Simulation summary

Within r²SCAN, an indium-on-tin substitution (InSn) (site 1 of 3) in Ca1 Nb6 Sn6 in P6/mmm (1 of 12 replaced) is found to have a lattice parameter a of 5.785 Å, a cell length c of 9.771 Å, an average of the 6 shortest interatomic distances from the doping site of 2.985 Å and a change in cell volume per atom of 0.387 %.

As1 Ba1 H1 Mg1 in P4/nmm was studied in HSE, where its lattice parameter a equals 4.402 Å, its cell length c equals 9.518 Å, its crystallographic density D_x equals 4.278 g/cm^3, its mean nearest-neighbour distance equals 2.672 Å and its shortest interatomic contact equals 2.659 Å.

Nb1 O4 Zr1 in I41md was studied in r²SCAN, where its lattice parameter a equals 6.830 Å, its cell length c equals 6.364 Å, its crystallographic density D_x equals 5.551 g/cm^3, its mean nearest-neighbour distance equals 2.039 Å and its shortest interatomic contact equals 2.007 Å.

A manganese-on-titanium substitution (MnTi) in Co1 Si1 Ti1 in P-62m (Mn doping level: 16.7%) was studied in GGA-PBEsol, where its lattice parameter a equals 5.950 Å, its cell length c equals 3.638 Å, its average of the 15 shortest interatomic distances from the doping site equals 2.756 Å and its change in cell volume per atom equals -1.803 %.

MgLa2Pt3Zn4 in P-4m2 was studied in r²SCAN, where its lattice parameter a equals 4.087 Å and its cell length c equals 11.80 Å.

O substituting for F in BaPbF6 in R-3m (4.17% O) was studied in HSE, where its lattice parameter a equals 7.675 Å, its cell length c equals 7.680 Å, its average distance from the impurity site to its closest neighbour equals 2.106 Å and its change in cell volume per atom equals 0.474 %.

Within r²SCAN, Al4 Ga2 Pt1 Y1 in P4/mmm is found to have a lattice parameter a of 4.173 Å, a cell length c of 8.334 Å, a crystallographic density D_x of 6.080 g/cm^3, a mean nearest-neighbour distance of 2.578 Å and an average distance from Pt to its 8 nearest neighbors of 2.527 Å.

Within GGA-PBEsol, Ge8 S3 Te5 in Cm is found to have a lattice parameter a of 11.52 Å, a b of 15.90 Å and a cell length c of 4.152 Å.

Within HSE, an iridium-on-magnesium substitution (IrMg) in β-NaFeO2-type MgSiN2 (1 of 8 replaced) is found to have a lattice parameter a of 5.237 Å, a b of 6.576 Å, a cell length c of 4.921 Å, an average of the 4 shortest interatomic distances from the doping site of 2.183 Å and a change in cell volume per atom of 0.201 %.

A nitrogen-on-sulfur substitution (NS) in Ge1 Mn2 S4 in I41/amd (1 of 16 replaced) was studied in GGA-PBEsol, where its lattice parameter a equals 6.839 Å, its cell length c equals 9.688 Å, its average of the 4 shortest interatomic distances from the doping site equals 1.966 Å and its change in cell volume per atom equals -3.348 %.

Sb substituting for Ga in delafossite CuGaO2 in R-3m (14.3% Sb) was studied in HSE, where its lattice parameter a equals 3.066 Å, its cell length c equals 17.23 Å, its average of the 6 shortest interatomic distances from the doping site equals 2.240 Å and its change in cell volume per atom equals 5.887 %.

Within r²SCAN, a chromium-on-gold substitution (CrAu) in L12 Au3Cu (1 of 24 replaced) is found to have a lattice parameter a of 4.006 Å, an average of the 12 shortest interatomic distances from the doping site of 2.804 Å and a change in cell volume per atom of -0.458 %.

Al1 Co3 in Fm-3m was studied in r²SCAN, where its lattice parameter a equals 5.655 Å.

A hafnium-on-copper substitution (HfCu) in Ag1 Cu2 P1 S4 in Pmn21 (Hf doping level: 25%) was studied in GGA-PBEsol, where its lattice parameter a equals 7.709 Å, its b equals 6.676 Å, its cell length c equals 6.025 Å, its average of the 4 shortest interatomic distances from the doping site equals 2.430 Å and its change in cell volume per atom equals 5.377 %.

Within r²SCAN, ScAgP2O7 in C2 is found to have a lattice parameter a of 6.813 Å, a b of 8.518 Å and a cell length c of 4.668 Å.

Within r²SCAN, Bi substituting for Se (site 2 of 2) in Cd4Se3Te in P-4m2 (1 in 12) is found to have a lattice parameter a of 4.412 Å, a cell length c of 12.69 Å, an average of the 4 shortest interatomic distances from the doping site of 2.845 Å and a change in cell volume per atom of 1.659 %.

Within r²SCAN, Au1 Mg2 Zn3 in Fmmm is found to have a lattice parameter a of 5.999 Å, a b of 8.771 Å and a cell length c of 15.28 Å.

Within r²SCAN, Mo1 Ta2 W1 in F-43m is found to have a lattice parameter a of 6.441 Å.

Within r²SCAN, a germanium-on-cadmium substitution (GeCd) in rock-salt CdS (1 of 27 replaced) is found to have a lattice parameter a of 5.451 Å, an average of the 6 shortest interatomic distances from the doping site of 2.699 Å and a change in cell volume per atom of -0.179 %.

Within r²SCAN, As4 Ga8 N3 Sb1 in P3m1 is found to have a lattice parameter a of 3.749 Å and a cell length c of 24.87 Å.

Within r²SCAN, a scandium-on-yttrium substitution (ScY) in Pd5 Sn1 Y1 in P4/mmm (Sc doping level: 25%) is found to have a lattice parameter a of 4.090 Å, a cell length c of 7.436 Å, an average of the 12 shortest interatomic distances from the doping site of 2.842 Å and a change in cell volume per atom of -1.161 %.

Within r²SCAN, MgYZn4 in P6/mmm is found to have a lattice parameter a of 4.318 Å and a cell length c of 6.750 Å.

Within r²SCAN, a calcium-on-potassium substitution (CaK) in K1 La1 O2 in P63/mmc (1 of 8 replaced) is found to have a lattice parameter a of 3.694 Å, a cell length c of 12.30 Å, an average of the 6 shortest interatomic distances from the doping site of 2.584 Å and a change in cell volume per atom of -2.659 %.

Be3Cd12As2Se13 in I-4 (far pair) was studied in r²SCAN, where its lattice parameter a equals 9.296 Å, its cell length c equals 18.03 Å and its shortest As···As pair distance d_min equals 6.136 Å.